At the ωB97X-D3(BJ) level, the reactant-side complex (gas-phase ligand exchange, SiBr2(CH3)2 + Al(CH3)3 → SiBr(CH3)3 + Al(CH3)2Br) (singlet state) shows a r_Si–Br (bond cleaved in the reaction) of 2.25 angstrom, a bond order (Mayer) of the Si–Br bond broken on going from reactants to products of 0.99, a r_Al–C (bond cleaved in the reaction) of 1.97 angstrom, a bond order (Mayer) of the Al–C bond broken on going from reactants to products of 1.03, a Si-C bond distance (bond that forms during the reaction) of 3.92 angstrom and a Mayer bond order (MBO) of the Si–C bond created during the reaction of 0.00.